First-principles data

Ag₂Te₄IBr (P1, triclinic)
functional: HSE
calculated E_gap: 1.70 eV

RbInS₂ (I-42d, tetragonal)
functional: HSE
calculated E_gap: 2.88 eV

BaGaH₄ (C2/m, monoclinic)
functional: HSE
calculated E_gap: 3.32 eV

Cr3TeBr4Cl3 (P3m1)
functional: r2SCAN+rVV10
calculated E_gap: 1.89 eV

KFeI₄ (P-1, triclinic)
functional: r2SCAN+rVV10
calculated E_gap: 1.45 eV

GeSbI₂ (P3m1, trigonal)
functional: HSE
calculated E_gap: 0.46 eV

CsAs₄O₆Cl (P6/mmm, hexagonal)
functional: an optimally tuned hybrid with spin-orbit coupling
calculated E_gap: 6.15 eV

FeVMoO₇ (P2₁/c, monoclinic)
functional: r2SCAN+U
calculated E_gap: 2.69 eV